Task: estimate the PET-OMat-S (machine-learned potential) result for FePt2Ni in P4/mmm (+1% biaxial strain in the (001) plane).
Answer: E_strained − E_unstrained 1.934 meV atom⁻¹ and ⟨σ∥⟩ (tension positive) 2.255 GPa

Task: estimate the r2SCAN result for Zn4Se2STe in I-42m.
Answer: E_form -0.79 eV atom⁻¹